{"formula": "lead sulfide", "sg": "P6₃mc", "case": "Sb incorporated on the S sublattice (Sb_S), substituted fraction x = 1/18", "xc": "rev-vdW-DF2", "theoretical electronic gap between occupied and empty levels [eV]": 0.000, "theoretical largest gap near E_F [eV]": 0.211, "experiment": "undoped PbS (cubic, Fm-3m): band gap = 0.41 eV (298 K)"}
{"formula": "α-copper indium diselenide", "case": "Ga incorporated on the In sublattice (Ga_In), substituted fraction x = 1/8", "xc": "DFT (PBEsol)", "theoretical electronic gap between occupied and empty levels [eV]": 0.000}
{"formula": "InSbSeTe₂", "sg": "R3m", "xc": "rev-vdW-DF2", "theoretical electronic gap between occupied and empty levels [eV]": 0.044}
{"formula": "ordered Ga₀.₅Al₁.₅O₃", "sg": "R3", "case": "neutral vacant Al site (Va_Al) (site 3 of 3), cell size N_atoms = 40", "xc": "DFT (PBEsol)", "theoretical electronic gap between occupied and empty levels [eV]": 0.000}
{"formula": "Ba₂TiSnO₆", "sg": "Amm2", "case": "F incorporated on the O sublattice (F_O) (next to 1 Sn and 1 Ti), 16.7% F substitution", "xc": "MS2", "theoretical electronic gap between occupied and empty levels [eV]": 0.000}
{"formula": "BiSbSeTe₂", "sg": "Cm", "case": "neutral Sb antisite on the Se site (Sb_Se) (6-fold site), cell size N_atoms = 30", "xc": "DFT-LDA", "theoretical electronic gap between occupied and empty levels [eV]": 0.000}
{"formula": "YSc₂N₃", "sg": "C2/m", "xc": "DFT (PBE)", "theoretical electronic gap between occupied and empty levels [eV]": 0.051}
{"formula": "In₂PN", "sg": "P4̄m2", "case": "Ge incorporated on the P sublattice (Ge_P), substituted fraction x = 1/8", "xc": "r2SCAN meta-GGA", "theoretical electronic gap between occupied and empty levels [eV]": 0.000}